DFT results

formula, symmetry, functional, result, experiment
BeV2O6, C2, r²SCAN, density 2.74 g/cm³; energy above competing phases -2 meV/atom; cohesive energy 5.95 eV/atom, -
Ba3CrN3, P63/m, r²SCAN, density 5.11 g/cm³; energy above competing phases -44 meV/atom; cohesive energy 4.36 eV/atom, -
NiAs-type BaO, P63/mmc, r2SCAN+rVV10, density 6.30 g/cm³; cohesive energy 5.36 eV/atom, "BaO (Fm-3m): cohesive energy = 5.12 eV per atom (atomization enthalpy at 298 K, from measured heats, thermochemical cycle); BaO (rock salt, Fm-3m): density = 6.001 g/cm³ (296 K, X-ray density)"
AgHgSI, P212121, r2SCAN+rVV10, density 6.73 g/cm³; energy above competing phases -7 meV/atom; cohesive energy 2.37 eV/atom, AgHgSI (low-temperature orthorhombic): density = 6.68 g/cm³ (X-ray density)
CuAu3, I-43m, r²SCAN, density 16.74 g/cm³; energy above competing phases 39 meV/atom; cohesive energy 3.54 eV/atom; states at Fermi level 0.28 per eV per atom, -
Ag5Sb, Pmmn, r²SCAN, density 9.82 g/cm³; energy above competing phases 39 meV/atom; cohesive energy 2.78 eV/atom; states at Fermi level 0.28 per eV per atom, -
Ba15V32Sb2O83(SeO3)15, P1, r²SCAN, density 4.35 g/cm³; energy above competing phases 8 meV/atom; cohesive energy 5.36 eV/atom, -
Cs2NaGdH4F2, I4/mmm, r2SCAN+rVV10, density 4.27 g/cm³; energy above competing phases 72 meV/atom; cohesive energy 3.26 eV/atom, -
AgPt3O4, Pm-3n, r²SCAN, density 13.17 g/cm³; energy above competing phases 51 meV/atom; cohesive energy 4.36 eV/atom; states at Fermi level 0.22 per eV per atom, -
Na4CuCl5, C2/m, r²SCAN, density 2.46 g/cm³; energy above competing phases 30 meV/atom; cohesive energy 3.24 eV/atom, -
Dy3O4I, P4/mmm, r²SCAN, density 7.89 g/cm³; energy above competing phases 119 meV/atom, -
YNi, Cmcm, r²SCAN, density 6.10 g/cm³; energy above competing phases -24 meV/atom; cohesive energy 4.76 eV/atom; states at Fermi level 0.74 per eV per atom, -
BeTeO4, I-4, r²SCAN, density 3.75 g/cm³; cohesive energy 4.38 eV/atom, -
LiCuP2S6, P42/m, r²SCAN, density 2.43 g/cm³; energy above competing phases 14 meV/atom; cohesive energy 3.47 eV/atom, -
BiSc2SbO8, P2, r2SCAN+rVV10, density 6.31 g/cm³; energy above competing phases 24 meV/atom; cohesive energy 5.46 eV/atom, -
ErScNi, Pmc21, r²SCAN, density 7.36 g/cm³; energy above competing phases 23 meV/atom; states at Fermi level 0.94 per eV per atom, -
RbBa7Sc4Nb4O24, P-4m2, r²SCAN, density 5.88 g/cm³; energy above competing phases 24 meV/atom; cohesive energy 6.42 eV/atom; states at Fermi level 0.29 per eV per atom, -
VSiO3, C2/c, r²SCAN, density 4.05 g/cm³; energy above competing phases 35 meV/atom; cohesive energy 6.26 eV/atom, -
Sc3InB4Sb2, P-3m1, r²SCAN, density 5.46 g/cm³; cohesive energy 5.06 eV/atom; states at Fermi level 0.49 per eV per atom, -
Pb9Nb8S16F18, P-3, r²SCAN, density 5.78 g/cm³; energy above competing phases 113 meV/atom; cohesive energy 4.60 eV/atom; states at Fermi level 0.28 per eV per atom, -
Hf4Fe4Ge7, I4/mmm, r²SCAN, density 10.43 g/cm³; energy above competing phases 10 meV/atom; cohesive energy 5.19 eV/atom; states at Fermi level 0.43 per eV per atom, -
Sr3GeO5, Pa-3, r2SCAN+rVV10, density 5.05 g/cm³; energy above competing phases 25 meV/atom; cohesive energy 5.52 eV/atom, -
NiBe16Si16As32, P2, r²SCAN, density 4.16 g/cm³; energy above competing phases 32 meV/atom; cohesive energy 3.84 eV/atom, -
KTbGeSeS3, P212121, PBEsol, density 4.12 g/cm³; energy above competing phases 5 meV/atom, -
Ti3WC4, Cmmm, r²SCAN, density 7.70 g/cm³; energy above competing phases 23 meV/atom; cohesive energy 7.34 eV/atom; states at Fermi level 0.32 per eV per atom, -
PdAlGe2Ir2Te3, P21/c, r2SCAN+rVV10, density 9.44 g/cm³; energy above competing phases 106 meV/atom; cohesive energy 4.73 eV/atom, -
Mo2Pd, P21/m, r²SCAN, density 10.80 g/cm³; energy above competing phases 69 meV/atom; cohesive energy 5.09 eV/atom; states at Fermi level 0.62 per eV per atom, -
Ti4O4N, I4/m, r²SCAN, density 4.92 g/cm³; energy above competing phases 50 meV/atom; cohesive energy 6.64 eV/atom; states at Fermi level 0.25 per eV per atom, -
AgBiO2, R-3m, r²SCAN, density 7.88 g/cm³; energy above competing phases 102 meV/atom; cohesive energy 3.47 eV/atom, -
Li5Ga2SbSe8, P-42m, r2SCAN+rVV10, density 4.10 g/cm³; energy above competing phases 33 meV/atom; cohesive energy 3.35 eV/atom, -
Ir2Ga, Pnma, r²SCAN, density 17.85 g/cm³; energy above competing phases 80 meV/atom; cohesive energy 5.91 eV/atom; states at Fermi level 0.67 per eV per atom, -
Li8Cd4InSn2SbTe16, Pm, r2SCAN+rVV10, density 4.81 g/cm³; energy above competing phases 41 meV/atom; cohesive energy 2.82 eV/atom, -